Compound  System  Theory  Remark  Result
cubic SrTiO$_{3}$ (Pm-3m) doped with Ta on 6.25% of the Ti sites (1.0×10²¹ cm⁻³)  periodic array of neutral dopants, at the undoped r2SCAN lattice, site symmetry m-3m  r²SCAN  not checked against measurements; forms that distort the whole host were lower  average Ta nearest-neighbor distance 1.965 Å; Ta off-center displacement 0.00 Å; average first-shell distance around the replaced atom in the undoped lattice 1.953 Å
ZnO:Ta (P63mc, [Ta] = 2.6×10²¹ cm⁻³, 6.25% of Zn sites)  periodic array of neutral dopants, at the undoped r2SCAN lattice, site symmetry 1  r²SCAN  not checked against measurements; the host is distorted throughout the cell; another form is close in energy, and other methods may prefer it  average Ta nearest-neighbor distance 1.936 Å; shortest Ta nearest-neighbor distance 1.885 Å; maximum nearest-neighbor (NN) distance d$_{max}$ of Ta 2.018 Å; Ta off-center displacement 0.22 Å; average first-shell distance around the replaced atom in the undoped lattice 1.973 Å; mean lattice strain Δa/a on cell relaxation 1.279 %